{"formula": "CuAl4", "sg": "I4/mmm", "xc": "DFT (r2SCAN)", "unit-cell parameter a [Å]": 2.812, "lattice constant c [Å]": 18.69}
{"formula": "cubic U-Bi compound U3Bi4", "sg": "I-43d, No. 220", "xc": "DFT (PBEsol)", "unit-cell parameter a [Å]": 9.216, "measured": "a = 9.368 Å (Th3P4 type)"}
{"formula": "phi-Al10Mn3", "case": "gallium-on-aluminum substitution (13-fold site), 1 in every 20 substituted", "xc": "DFT (r2SCAN)", "unit-cell parameter a [Å]": 7.501, "lattice constant c [Å]": 7.847, "mean dopant-site bond length (CN = 13) [Å]": 2.836, "volume change per atom [%]": 0.046}
{"formula": "triclinic La-Ru-Pt compound La8Ru3Pt2", "sg": "P-1, No. 2", "xc": "DFT (r2SCAN)", "unit-cell parameter a [Å]": 7.087, "b [Å]": 7.941, "lattice constant c [Å]": 8.737}
{"formula": "LaAl2Si2", "sg": "P-3m1", "xc": "DFT (r2SCAN)", "unit-cell parameter a [Å]": 4.228, "lattice constant c [Å]": 7.039}
{"formula": "orthorhombic Ti-W-Ru compound Ti5WRu6", "sg": "Immm, No. 71", "xc": "DFT (r2SCAN)", "unit-cell parameter a [Å]": 4.342, "b [Å]": 6.142, "lattice constant c [Å]": 13.02, "crystal density [g/cc]": 9.846, "nearest-neighbor distance averaged over all atoms [Å]": 2.647, "closest atom–atom distance [Å]": 2.645}
{"formula": "YHfB4", "sg": "P-3m1", "case": "Zr substituting for Hf, 1 in 9", "xc": "DFT (r2SCAN)", "unit-cell parameter a [Å]": 3.202, "lattice constant c [Å]": 7.394, "mean dopant-site bond length (CN = 12) [Å]": 2.529, "volume change per atom [%]": 0.235}
{"formula": "hexagonal Sc-Au-Ga compound ScAuGa", "sg": "P-6m2, No. 187", "case": "mercury-on-gallium substitution, 1 in every 12 substituted", "xc": "DFT (r2SCAN)", "unit-cell parameter a [Å]": 4.421, "lattice constant c [Å]": 6.551, "mean dopant-site bond length (CN = 10) [Å]": 2.939, "volume change per atom [%]": 1.032}
{"formula": "L12 Ni3Pt", "case": "rhodium-on-nickel substitution, 1 in every 24 substituted", "xc": "DFT (r2SCAN)", "unit-cell parameter a [Å]": 3.635, "mean dopant-site bond length (CN = 12) [Å]": 2.594, "volume change per atom [%]": 0.991}
{"formula": "cubic Pt-Ag compound PtAg3", "sg": "Pm-3m, No. 221", "case": "bismuth-on-platinum substitution, 1 in every 8 substituted", "xc": "DFT (r2SCAN)", "unit-cell parameter a [Å]": 4.084, "mean dopant-site bond length (CN = 12) [Å]": 2.978, "volume change per atom [%]": 2.442}
{"formula": "hexagonal Fe-Ni compound FeNi7", "sg": "P-6m2, No. 187", "case": "silver-on-nickel substitution (site 1 of 4), 3.57% Ag doping", "xc": "DFT (PBEsol)", "unit-cell parameter a [Å]": 2.469, "lattice constant c [Å]": 16.19, "mean dopant-site bond length (CN = 12) [Å]": 2.516, "volume change per atom [%]": 1.960}
{"formula": "trigonal La-Zn-Al compound La2Zn3Al6", "sg": "P31m, No. 157", "case": "lutetium-on-lanthanum substitution, 1 in every 6 substituted", "xc": "DFT (r2SCAN)", "unit-cell parameter a [Å]": 7.745, "lattice constant c [Å]": 4.204, "mean dopant-site bond length (CN = 15) [Å]": 3.278, "volume change per atom [%]": -1.646}
{"formula": "trigonal Zn2HgS2Se", "sg": "P3m1, No. 156", "case": "silver-on-mercury substitution, 1 in every 4 substituted", "xc": "DFT (r2SCAN)", "unit-cell parameter a [Å]": 3.960, "lattice constant c [Å]": 9.890, "mean dopant-site bond length (CN = 4) [Å]": 2.483, "volume change per atom [%]": -1.248}
{"formula": "tetragonal Ca-Rh-In-Ga compound Ca2Rh4InGa3", "sg": "P-4m2, No. 115", "xc": "DFT (r2SCAN)", "unit-cell parameter a [Å]": 4.338, "lattice constant c [Å]": 10.01}
{"formula": "monoclinic thorium indium lead telluride ThIn2PbTe4", "sg": "P2/m, No. 10", "xc": "DFT (r2SCAN)", "unit-cell parameter a [Å]": 7.953, "b [Å]": 4.590, "lattice constant c [Å]": 8.370}
{"formula": "triclinic HgCdSeTe", "sg": "P1, No. 1", "case": "zinc-on-mercury substitution (site 2 of 3), 1 in every 9 substituted", "xc": "DFT (r2SCAN)", "unit-cell parameter a [Å]": 4.495, "b [Å]": 8.981, "lattice constant c [Å]": 9.974, "mean dopant-site bond length (CN = 4) [Å]": 2.541, "volume change per atom [%]": -1.342}